CV2 (space group P-3m1, no. 164) / HSEsol / theoretical electronic band gap: 0.00 eV [experimental value: VC0.5 (alloy, orthorhombic, Pbcn): band gap 0 eV (a metal, no gap)]